Computed values

According to PBEsol, NbMo$_{3}$ (P4/mmm, tetragonal) (remark: without LO-TO splitting) has a highest phonon wavenumber at q = 0 (without LO–TO splitting) of 260 1/cm.
At the r²SCAN level, TiRu$_{2}$RhAl$_{2}$ (Cmmm, orthorhombic) (remark: without LO-TO splitting) shows a highest phonon wavenumber at q = 0 (without LO–TO splitting) of 348 1/cm.
According to HSE06, CaAg$_{2}$GeS$_{4}$ (I222, orthorhombic) (remark: without LO-TO splitting) has a highest phonon wavenumber at q = 0 (without LO–TO splitting) of 393 1/cm.
At the PBE0 level, YCrF$_{6}$ (R$\bar{3}$, rhombohedral) (-4.5% biaxial strain parallel to (0001), zero out-of-plane strain) (remark: without LO-TO splitting) shows a highest phonon wavenumber at q = 0 (without LO–TO splitting) of 637 1/cm.
At the PET-OMAD-S (machine-learned potential) level, Au$_{2}$Al$_{2}$SSe$_{3}$ (C2, monoclinic) (remark: without LO-TO splitting) shows a highest phonon wavenumber at q = 0 (without LO–TO splitting) of 384 1/cm.
At the HSE06 level, YRuAl (P$\bar{6}$2m, hexagonal) (remark: without LO-TO splitting) shows a highest phonon wavenumber at q = 0 (without LO–TO splitting) of 322 1/cm.
At the MACE-MPA-0 (machine-learned potential) level, A15 tungsten ((110) biaxial strain, ε = +1.2%) (remark: without LO-TO splitting) shows a highest phonon wavenumber at q = 0 (without LO–TO splitting) of 181 1/cm.
According to PET-MAD-S 1.6 (machine-learned potential), InMgF$_{3}$ (Pm$\bar{3}$m, cubic) (remark: without LO-TO splitting) has a highest phonon wavenumber at q = 0 (without LO–TO splitting) of 378 1/cm.
According to r²SCAN, LaV$_{2}$CoIr (Cmcm, orthorhombic) (in the unit cell of LaTi$_{2}$CoIr) (remark: without LO-TO splitting) has a highest phonon wavenumber at q = 0 (without LO–TO splitting) of 304 1/cm.
According to PET-MAD-S 1.6 (machine-learned potential), cubic antiperovskite AuCa3N (-2.4% uniaxial strain along [001]) (remark: without LO-TO splitting) has a highest phonon wavenumber at q = 0 (without LO–TO splitting) of 407 1/cm.
According to PET-MAD-S 1.6 (machine-learned potential), In$_{2}$Ga$_{3}$NAs$_{4}$ (R3m, rhombohedral) (remark: without LO-TO splitting) has a highest phonon wavenumber at q = 0 (without LO–TO splitting) of 581 1/cm.
According to r2SCAN+D3(BJ), ZrSn$_{3}$Se$_{8}$ (P2/m, monoclinic) (remark: without LO-TO splitting) has a highest phonon wavenumber at q = 0 (without LO–TO splitting) of 261 1/cm.